Simulation summary

We ran r2SCAN+rVV10 on a slab model of the orthorhombic Pca21 HfO2 (001) surface (free-standing, 6 cation layers) (bulk P ∥ c, 1×2 cell, 1 × [OH⁻(ads) on the +P face, H⁺(ads) on the −P face] per 52 Å² cell) (remark: not checked against measurements; includes the effect of the field from its faces' net charge; rough, as the bare film leaves this phase) and found that its energy change from the bare film (per pair of charges put on the faces, taking up H2O, negative if favorable) is 0.099 eV.
When a slab model of the orthorhombic Pca21 Hf0.5Zr0.5O2 (001) surface (free-standing, 4 cation layers) (polar direction c, Hf/Zr/Hf/Zr plane sequence, 1×2 slab cell, O²⁻ addition (positive face) and removal (negative face), 1 of each per 53 Å² cell) is calculated with one-shot HSE06 on r2SCAN+rVV10 orbitals and geometries (remark: not checked against measurements; it may have no barrier to the lower form; rough, as the bare film leaves this phase; only metastable), the energy change from the bare film (per pair of charges put on the faces, negative if favorable) is 3.191 eV.